{"compound": "W4Ni9", "space_group": "R-3m", "system": "neutral Ni vacancy (6-fold site), supercell size: 52 atoms, chemical potential limit: Ni-rich", "method": "PBEsol", "E_form [eV]": 1.6}
{"compound": "LiI (lithium iodide)", "space_group": "Fm-3m", "system": "(110) face, film thickness 10.5 Å", "observed": "bulk LiI (NaCl structure, Fm-3m): band gap = 6.1 eV", "method": "sX-LDA", "calculated bandgap [eV]": 4.0}
{"compound": "CaAl2S2Se2", "space_group": "Cccm", "system": "neutral Al interstitial, 56 atoms/cell", "method": "DD-PBE0", "calculated widest gap in the density of states around E_F [eV]": 1.972, "calculated HOMO-LUMO gap [eV]": 1.853, "M_tot per cell [μB]": 1, "max. atomic spin moment m_s [μB]": 0.350}
{"compound": "La2Ni3Si2", "system": "slab cut parallel to the (001) plane, ~12 Å thick, indexed on the ordered crystal's axes", "method": "optB88-vdW", "workfunction [eV]": 3.9}
{"compound": "Pd4Pt5", "space_group": "I4/mmm", "method": "PBEsol", "mass density [g/cm^3]": 17.49, "mean nearest-neighbour distance [angstrom]": 2.747, "lattice constant a [angstrom]": 8.262, "length of lattice vector c [angstrom]": 3.897, "mean bond length at the Pt site for 12-fold coordination [angstrom]": 2.756}
{"compound": "LiTlZnSe2", "space_group": "C2/m", "system": "(010) surface, 8.3 Å film", "method": "r2SCAN", "surface formation energy [J/m²]": 0.4}
{"compound": "LaNi4Si2 (101)", "space_group": "I4/mcm", "system": "film thickness 10.3 Å", "method": "r²SCAN+rVV10", "workfunction [eV]": 3.4}
{"compound": "Pd5AuBi2", "space_group": "I4/mmm", "method": "r2SCAN", "remark": "doubtful", "electronic density of states near the Fermi level (within about 0.4 eV) [states/eV per atom]": 0.703}
{"compound": "Hf3Co2NiSi3", "space_group": "P3m1", "system": "(11-20) surface, 5.9 Å film", "method": "r2SCAN", "workfunction [eV]": 4.1}
{"compound": "Al5P4Sb (100)", "space_group": "I-4", "system": "film thickness 13.3 Å", "method": "r²SCAN+rVV10", "remark": "doubtful: it includes the strain energy of another functional's geometry", "surface formation energy [J/m²]": 1.6}
{"compound": "CoPtNi4", "space_group": "Cmmm", "method": "HSE06", "remark": "doubtful: the cell isn't fully relaxed", "calculated bandgap [eV]": 0.0}
{"compound": "Ge3C", "system": "(11-20) film, about 7 Å thick ({110} on the underlying cubic axes), with Si for the outermost Ge", "method": "r2SCAN", "workfunction [eV]": 4.7}
{"compound": "TiPtAu (110)", "space_group": "I4mm", "system": "film thickness 7.1 Å", "method": "HISS+SOC", "calculated bandgap [eV]": 0.0}
{"compound": "Y4AsSe3", "space_group": "Cmmm", "method": "r2SCAN", "electronic density of states near the Fermi level (within about 0.4 eV) [states/eV per atom]": 0.398}
{"compound": "chalcopyrite silver indium telluride", "system": "Ge incorporated on the In sublattice, x_Ge = 12.5%", "method": "r2SCAN", "lattice constant a [angstrom]": 6.517, "length of lattice vector c [angstrom]": 12.80, "mean dopant-site bond length (CN = 4) [angstrom]": 2.763, "change in cell volume per atom [%]": -0.377}
{"compound": "Mg4ScSe5", "space_group": "I4/mmm", "system": "Cd incorporated on the Mg sublattice (site 2 of 2), 1 out of 20", "method": "r2SCAN", "lattice constant a [angstrom]": 3.869, "length of lattice vector c [angstrom]": 27.73, "mean dopant-site bond length (CN = 6) [angstrom]": 2.842, "change in cell volume per atom [%]": 0.942}